{"formula": "β-Ga2O3", "sg": "C2/m", "experimental value": "highest zone-centre phonon = 766.7 cm⁻¹ (β, 298 K, Ag(10), highest Raman-active mode)", "xc": "r2SCAN", "remark": "without LO-TO splitting", "highest zone-center phonon frequency [cm-1]": 762}
{"formula": "trigonal ZrWSe2Te2", "sg": "P3m1", "xc": "optB88-vdW", "volume [Å³/atom]": 26.4}